DFT results

Within LDA, a neutral Li-on-S antisite in Li2SO4 [Cmcm] (42-atom cell) is found to have a total magnetic moment per cell of 5 Bohr magnetons and a max. atomic spin moment ms of 1.341 Bohr magnetons.
Within SOGGA11, a gallium substitutional on aluminum in MoSi2-type AlAu₂ (1-in-16 replacement) is found to have a D(E) averaged from about 0.4 eV below to about 0.4 eV above EF of 0.244 states/eV per atom.